Calculated properties

Task: estimate the r2SCAN+rVV10 result for GaSe (C2/m).
Answer: elastic stiffness constant C44 8.1 GPa, elastic stiffness constant C55 26.2 GPa, elastic stiffness constant C66 26.1 GPa, elastic stiffness constant C15 2.7 GPa, elastic stiffness constant C25 -11.9 GPa and elastic stiffness constant C35 2.2 GPa

Task: estimate the r2SCAN meta-GGA result for Pd1 Pt4 Si3 Sr2 (P-4m2, No. 115).
Answer: free-carrier plasma energy without interband screening 4.48 eV, smallest eigenvalue of the unscreened plasma frequency tensor 3.03 eV, ħω of the lowest plasmon 14.58 eV, LSPR quality factor −ε′/ε″ (λ = 633 nm) 0.34, total solar absorptance of an opaque surface 38 % and VLT (10 nm film) 33 %